Computed values

We ran PBEsol on AgAuIn2 [P4/mmm, #123] (at a pressure of 10 GPa) and found that its DOS within ~0.2 eV of EF is 0.269 states/eV per atom. When MgScIrNi [F-43m, #216] is calculated with r2SCAN+SOC, the DOS within ~0.2 eV of EF is 0.345 states/eV per atom.